First-principles data

WMo2SnS8 (space group P3m1), neutral O interstitial, 36-atom cell / rVV10 / D(E) averaged from about 0.4 eV below to about 0.4 eV above EF 0.118 states/eV per atom
rhombohedral V₂Zr₂HfN₅ (space group R3̄m, #166), v_N⁰ (next to 3 V and 3 Zr), 40-atom cell / GGA-PBEsol (remark: doubtful) / D(E) averaged from about 0.4 eV below to about 0.4 eV above EF 0.425 states/eV per atom / DOS spin polarization near EF 4.16 % / total spin moment ms of the cell 0.379 Bohr magnetons / maximum atom-resolved spin moment 1.002 Bohr magnetons
hexagonal Pd₆HfSc (space group P6₃/mmc, #194), V_Pd⁰ (site 1 of 2), 32-atom cell, from the pure elements / r²SCAN / defect formation energy 1.90 eV
Pd3AuBi2Sb6 (space group R-3), Sn substituting for Bi, 1 in 8 / HSE / D(E) averaged from about 0.4 eV below to about 0.4 eV above EF 0.344 states/eV per atom
rhombohedral CaSrSSe (space group R3m, #160), V_Sr⁰, 28-atom cell, from the pure elements / r²SCAN / defect formation energy 7.52 eV
Rh3BSn (space group P4/mbm), (101) surface, 10.2 Å film / r²SCAN / work function 4.38 eV
GaSb, (100) film, about 14 Å thick / rSCAN / D(E) averaged from about 0.2 eV below to about 0.2 eV above EF 0.400 states/eV per atom
La2RuFeSi4 (space group Amm2), neutral Ru vacancy, 32-atom cell, from the pure elements / PET-OMat-S (machine-learned potential) / defect formation energy 2.00 eV